Calculated properties

We ran strained cells' stresses (r2SCAN+rVV10) on tetragonal ordered AlSb₀.₅P₀.₅ (I-42d, No. 122) and found that its longitudinal modulus, as AMSET was given it is 128 GPa. When monoclinic Cd1 Cu2 Ge1 S3 Te1 (Cm, No. 8) (temperature: 600, carriers: holes, doping: 19) is calculated with strained cells' stresses (r2SCAN+rVV10), the longitudinal modulus, as AMSET was given it is 107 GPa. When trigonal Bi2 In4 S9 (P-3c1, No. 165) is calculated with strained cells' stresses (r2SCAN), the longitudinal modulus, as AMSET was given it is 109 GPa. We ran strained cells' stresses (r2SCAN+rVV10) on Ba3ThSe7 (Imm2) and found that its longitudinal modulus, as AMSET was given it is 72 GPa. When rhombohedral Lu₆MoO₁₂ (temperature: 900, bands: hse06, carriers: electrons, doping: 19) is calculated with strained cells' stresses (r2SCAN), the longitudinal modulus, as AMSET was given it is 261 GPa. We ran strained cells' stresses (r2SCAN+rVV10) on cinnabar-type HgSe and found that its longitudinal modulus, as AMSET was given it is 44 GPa. We ran strained cells' stresses (r2SCAN+rVV10) on HgCdTe2 (P-4m2) and found that its longitudinal modulus, as AMSET was given it is 61 GPa. When trigonal Pb2 S1 Sb2 Te4 (P-3m1, No. 164) (temperature: 600, bands: hse06, carriers: electrons, doping: 19) is calculated with strained cells' stresses (r2SCAN+rVV10), the longitudinal modulus, as AMSET was given it is 66 GPa.